Crystal	Space group	Case	Method	Remark	Result
single O vacancy near where noncrystalline Al2O3 meets the (11-20) face of ZnO	-	0.8 Å from interface 2 in a-Al2O3, coordinated by 2 Al and 1 Zn	TASK	one site in one model; one charge is only metastable; includes a wider rearrangement of the stack; not converged with the cell's size; a lower structure may be missing; the same calculation in HSE06 missed its lab check	ε(+2/+1) − E_VBM, ZnO 2.48 eV
reaction Ni(CH3NC(CH3)NCH2)(Me-amd)* → Ni(Me-amd)* + CH3NC(CH3)NCH2* on Ni/Si-terminated NiSi(010) (axes b < a < c)	-	Me-amd: N,N'-dimethylacetamidinate	r²SCAN+rVV10//rev-vdW-DF2	this method puts whole depositions too far uphill; the surface itself rearranges	reaction energy with each species adsorbed separately -1.56 eV
monoclinic Ga2O3	-	pair made of a substitutional beryllium impurity at the gallium site and a substitutional iron impurity at the gallium site, defect charge 0, Ga_6c and Ga_4c sites, C1 point symmetry	r2SCAN	-	average Be–O bond length over 3 bonds to the defect Be 1.595 Å; total spin magnetic moment 4 μ_B
amorphous In-Ga-O with In:Ga = 2:1	-	O atom (bonded to 3 Ga; 2.70 Å from the defect) at an O vacancy holding one H (charge +1; as H on metal; the missing O was bonded to 2 In and 2 Ga; nearest metals Ga at 1.8 Å, Ga at 2.6 Å, In at 2.7 Å, Ga at 3.5 Å and Ga at 3.5 Å)	r2SCAN	such values missed their lab check; a learned potential made the glass; includes a lasting rearrangement of the glass	¹⁷O quadrupole coupling C_Q (eQV_zz/h) 5.06 MHz; electric field gradient asymmetry parameter 0.47
CaF2(111) surface	-	ligand transfer F* + SiHCl(CH3)2 → Cl* + SiHF(CH3)2, which hands Cl to a top Ca atom (originally bonded to 7 F), 1.52 nm² surface cell	r²SCAN+rVV10	-	Bader charge on the reacting Ca atom in the transition state 1.69 e; Bader charge on the reacting F atom in the transition state -0.90 e; Bader charge on the reacting Si atom in the transition state 2.96 e; Bader charge on the reacting Cl atom in the transition state -0.78 e
(100) TiO2/GeO2 SL (anatase)	-	2 and 2 cation planes in turn, stress-free, space group Pmna	r²SCAN+rVV10	not checked against measurements	effective coordination number of Ge 6; maximum Ge displacement from the ideal position 0.03 Å; maximum O displacement from the ideal position 0.05 Å
intermediate formed when CuI undergoes gas-phase ligand exchange with Al(C2H5)3 to yield Cu(C2H5) and Al(C2H5)2I	-	spin singlet, original and newly formed bonds coexisting	PBE0-D3(BJ)//ωB97X-D3(BJ)	not checked against measurements	enthalpy relative to the separated reactants at 298 K -146.0 kJ/mol
the aqueous equilibrium [As(C3H2O4)(OH)4]⁻ + C3H4O4 ⇌ [As(C3H3O4)2(OH)4]⁻	-	ligand, in any protonation state: malonate	ωB97M-V/C-PCM//B3LYP-D4 with no outer waters	not checked against measurements, and ωB97M-V/SMD's mean absolute error on binding constants is 9.3 log units	log10(K_eq) at T = 25 °C -1.6
reaction Ti(CH3CH(CH3)O)4* → Ti(CH3CH(CH3)O)3(CH3C(CH3)O)* + H* on Si-terminated C54-TiSi2(111) precovered with 4.4 I per nm²	-	surface cell area 1.82 nm²	rev-vdW-DF2	this method missed its lab check on clean surfaces' barriers; it binds differently on the clean surface	transition-state energy relative to that on the clean surface, both referenced to the gas phase 1.26 eV
the reaction N2H4* → NH2NH* + H* on Ru(0001) precovered with 1.3 dmbd per nm²	-	1.59 nm² cell, dmbd: 2,3-dimethylbutadiene	r²SCAN+rVV10//rev-vdW-DF2	the same calculation in rev-vdW-DF2 missed its lab check on clean surfaces' barriers; the clean surface's cell may differ in width	transition-state energy relative to that on the clean surface, both referenced to the gas phase 0.30 eV
transition state of the gas-phase protolysis NiCp2 + CH3C(O)OH → Ni(CH3C(O)O)Cp + CpH	-	reaction path with spin multiplicity 3	ωB97X-D3(BJ)	-	breaking Ni–C bond length 2.29 Å; Mayer bond order of the scissile nickel–carbon bond 0.80; breaking H–O bond length 1.28 Å; Mayer bond order of the scissile hydrogen–oxygen bond 0.39; forming Ni–O bond length 1.99 Å; Mayer bond order of the forming Ni-O bond 0.47
gaseous GaMeCl2	-	name: dichloro(methyl)gallium	binary-encounter-Bethe (BEB) theory on G0W0 levels//ωB97X-D3(BJ)	this method missed its lab check	total electron ionization (EI) cross-section maximum 12.5 Å²
HCl-treated α-cristobalite SiO2(101), 4.9 single silanols and 2.5 added HCl per nm²	-	one impact of a neutral 25 eV Ar atom, incident along the normal, aimed at a point 0.1 Å from the highest Si atom, on a line that passes 1.16 Å from H 0.5 Å above the top and 0.81 Å from O 0.1 Å below the top, slab at 0 K, at the moment of the greatest force on the projectile	r²SCAN+rVV10 on r²SCAN geometries	not checked against measurements; one trajectory, not a mean	system potential energy measured from that of the unperturbed target and the free projectile 6.96 eV
N diffusion along the coincidence interface of Mo(110) with bcc Ta(110)	-	matched at 9:8 surface cells, rotated by 19.5°, Ta strained by 1.1% and 1.1%	r2SCAN	this method missed its lab check; an idealized interface; metastable, as the host can rebuild around the defect; the defect probably lies lower away from the interface; an atom of the conductor has entered the other material	energy of the segregated solute minus that at its most stable site in bulk Mo -2.21 eV
substitutional Ag on the Ru site in amorphous Ru72B28	-	mean value over the sites sampled	PBEsol on r²SCAN geometries	not checked against measurements; a learned potential made the glass	substitution energy relative to bulk Ag and bulk Ru 1.39 eV
amorphous indium gallium zinc oxide with an atomic ratio of In:Ga:Zn = 2:3:1	-	Zn atom (bonded to 5 O; 2.44 Å from the defect) at interstitial H (charge -1; as a hydroxyl; nearest metals Zn at 2.3 Å, Zn at 2.4 Å, In at 2.6 Å, Ga at 2.6 Å and Ga at 2.7 Å)	r2SCAN	not checked against measurements; a learned potential made the glass; metals trap two of the electrons, and in HSE06 such forms are almost never as stable as charge +1; includes a lasting rearrangement of the glass; without the cell's charged background, about 0.2 eV higher per unit of positive charge; with the core hole its sign may differ	ΔE_B(Zn 1s, initial state) with respect to the pristine-film Zn average 0.18 eV; Zn 1s BE shift (initial state only, same atom, defective minus pristine) 0.17 eV
sapphire (Al2O3)	-	pair made of a substitutional carbon impurity at the aluminum site and a substitutional gallium impurity at the aluminum site, charge +3, C1 symmetry, local vibrational mode: the 3rd highest of 3, mostly of atoms other than the defect's C	RPBE at r²SCAN's lattice	its lab check passed, but had no case like this	mode frequency (harmonic) 1034 1/cm
TaP	I41md, No. 109	isolated [110] nanowire with a diameter of 1.57 nm, made, 58-atom Ta29P29 repeat unit, axial transport at 300 K	RPBE on rescaled r²SCAN geometries	not checked against measurements; partly reconstructed from the ideal cut	ballistic conductance G_b 5.52 G₀; Sharvin conductance per unit cross section G_Sh/A 0.217 ×10¹⁵ S/m²; area-normalized ballistic conductance relative to bulk 4.07; electrical conductivity normalized to the bulk value for the same constant relaxation time 1.56; relative contribution of the majority spin channel to the total ballistic conductance 48 %
amorphous In-Ga oxide (In:Ga = 1:5)	-	O atom (of a hydroxyl; neighbours Ga at 2.00 Å (which has 5 O), In at 2.17 Å (6 O), In at 2.43 Å (5 O); H at 0.981 Å; 0.98 Å from the defect) at an O vacancy holding two H (charge +2; as one H on metal and a hydroxyl; the missing O was bonded to 3 Ga; nearest metals Ga at 1.9 Å, Ga at 2.2 Å, Ga at 2.3 Å, In at 3.5 Å and Ga at 3.7 Å)	LAK ΔSCF on r²SCAN geometries	a learned potential made the glass; without the cell's charged background, about 0.2 eV higher per unit of positive charge	E_B(O 1s) − ⟨E_B(O 1s, defect-free film)⟩ 1.50 eV
reactant-complex minimum on the gas-phase potential energy surface for the protolysis WBr5 + (CH3)2NNH2 → W(CH3N(CH3)NH)Br4 + HBr	-	multiplicity = 2	r²SCAN-D4//ωB97X-D3(BJ)	not checked against measurements; strong spin-orbit coupling is left out	enthalpy relative to the separated reactants at 298 K -102.5 kJ/mol
monoclinic (P21/c) Hf0.5Zr0.5O2 with La on 3.12% of the cation sites and P on 3.12% of the cation sites	-	stress-free, one quasi-random Hf15Zr15LaPO64 cell	PBEsol	not checked against measurements	shortest lattice parameter of the pseudocubic cell 5.150 Å; pseudocubic lattice parameter b_pc, with a_pc ≤ b_pc ≤ c_pc 5.180 Å; longest edge of the pseudocubic cell 5.319 Å
AlN(10-10) passivated with one OH group on every outermost Al and one H atom on every outermost N	-	band of the O-H stretch of weakly hydrogen-bonded OH bonded to Al (one mode per cell) at the reacting site after the step O-H* + HfCl4 → O-HfCl3* + HCl, cell area 0.9 nm²	r²SCAN+rVV10	the product may have lower forms	harmonic normal-mode frequency 3827 1/cm; harmonic wavenumber ν̃ of the deuterated analogue (D instead of H) 2787 1/cm
BOC(CH3)(CHC(CH3)(O))_ad → acac_ad + B_ad on molybdenum (111)	-	acac: acetylacetonate	r²SCAN+rVV10//rev-vdW-DF2	not checked against measurements	reaction energy with each species adsorbed separately -0.24 eV
argutite (GeO2)	-	substitutional aluminum impurity at the germanium site, N↑ − N↓ equivalent to 1 μB at q = 0 and 0 μB at q = -1	HISS	from an extrapolated curve; such values missed their lab check	E_rel (q = 0, from the q = -1 geometry) 1.42 eV; dimensionless Huang–Rhys coupling constant S for the defect relaxing in charge state 0 from its charge -1 geometry 30
monoclinic HfO2	-	pair made of a substitutional tantalum impurity at the hafnium site and a substitutional yttrium impurity at the hafnium site, ground-state configuration in each charge state	HSE06	not checked against measurements	V_rel (q = -1, E_F = VBM) 5.1 Å³; V_rel (q = -1, E_F = CBM) 5.1 Å³
bixbyite (Ia-3) In2O3 with a hydroxylated (111) face carrying bridging OH at an areal density of 3.4 nm⁻²	-	C atom (in C9H17N2Zr; bonded to H, 2 C and Zr; one of 5 alike) of the adsorbed product of the step O-H* + ZrCp(NMe2)3 → O-Zr(C5H5)(NMe2)2* + HNMe2, 0.56 nm⁻² coverage	r²SCAN ΔSCF on r²SCAN+rVV10 geometries	not checked against measurements; the product may have lower forms	carbon 1s core-level binding-energy shift relative to carbon bonded to H, 2 carbon and Zr in gaseous cyclopentadienyltris(dimethylamino)zirconium -0.33 eV; initial-state part of the C 1s shift (relative to C bonded to H, 2 C and Zr in gaseous ZrCp(NMe2)3) 0.43 eV; final-state (screening) part of the C 1s shift (relative to C bonded to H, 2 C and Zr in gaseous ZrCp(NMe2)3) -0.76 eV
gas-phase conversion of Sn(CH3)4 to Sn(CH3)3(PH2) via protonolysis by PH3 with release of CH4	-	-	transition-state theory with Eckart tunneling on CCSD(T)//ωB97X-D3(BJ)	the same calculation in ωB97M-V missed its lab check on rates; its basis overbinds saddles with such heavy atoms, so the barrier is probably too low	common logarithm of the high-pressure limiting rate coefficient in cm³ molecule⁻¹ s⁻¹ at 100 °C -45.1; common logarithm of the high-pressure limiting rate coefficient in cm³ molecule⁻¹ s⁻¹ at 200 °C -38.4; common logarithm of the high-pressure limiting rate coefficient in cm³ molecule⁻¹ s⁻¹ at 300 °C -33.9; common logarithm of the high-pressure limiting rate coefficient in cm³ molecule⁻¹ s⁻¹ at 400 °C -30.7
amorphous indium gallium zinc oxide with an atomic ratio of In:Ga:Zn = 1:1:2	-	O atom (bonded to 2 In and 1 Zn; 3.41 Å from the defect) at an O vacancy holding two H (charge +2; as one H on metal and a hydroxyl; the missing O was bonded to 2 In and 2 Zn; nearest metals Zn at 1.9 Å, In at 2.2 Å, In at 2.5 Å, Zn at 2.6 Å and Ga at 3.3 Å)	HSE06 on r²SCAN geometries	such values missed their lab check; a learned potential made the glass	¹⁷O quadrupole coupling C_Q (eQV_zz/h) 4.39 MHz
reactant complex of the gas-phase ligand exchange AlH(CH3CH(CH3)O)(CH3) + BH3 → AlH2(CH3CH(CH3)O) + BH2CH3	-	singlet spin state	ωB97X-D3(BJ)	-	entropy difference ΔS vs. free reactants (298 K, 1 bar) -143.5 J/(mol K); Al···B separation in the additional bonding contact between the reactants 2.17 Å; Mayer bond order of the additional Al–B bond between the two reactants 0.37; H···B separation in the additional bonding contact between the reactants 1.28 Å; Mayer bond order of the additional H–B bond between the two reactants 0.55; overall charge on the first reactant's atoms by Hirshfeld (stockholder) partitioning 0.21 e
reaction Ir(MeCp)(cod)* + O* → Ir(cyclo[CCH2CH2CHCHCH2CH2CH])(MeCp)* + OH* on Ir(211) precovered with 7.7 O per nm²	-	1.82 nm² cell, cod: 1,5-cyclooctadiene	harmonic transition-state theory on r²SCAN+rVV10//rev-vdW-DF2	the same calculation in rev-vdW-DF2 missed its lab check on clean surfaces' barriers; an adsorbed state may be short-lived; may be too fast, as any rise to the separated fragments isn't counted	log10 k_fwd (s⁻¹ per site, unit coverages) at 200 °C -1.1; log10 k_fwd (s⁻¹ per site, unit coverages) at 300 °C 1.4; log10 k_fwd (s⁻¹ per site, unit coverages) at 400 °C 3.1
clean (111) surface of germanium in its 2×2 adatom reconstruction	-	reaction SiH3Cl(g) → SiH2Cl* + H* (dissociative adsorption; SiH2Cl goes to the Ge rest atom and H to the Ge adatom) at an adatom and the nearest rest atom (bare Ge and bare Ge), 1.66 nm² surface cell	HSE06-D3(BJ)//r²SCAN+rVV10	not checked against measurements	E_ads of the unreacted molecule (negative = bound) -0.47 eV; ΔE_rxn from the separated reactants to the product -0.32 eV; energy of the product at the best site found, relative to the separated reactants -1.04 eV
gas-phase dissociative electron attachment e⁻ + NbCl4(NHtBu) → NbCl4 + NHtBu⁻	-	-	PBE0-D3(BJ)//ωB97X-D3(BJ)	not checked against measurements	thermochemical threshold E_th(0 K) 1.99 eV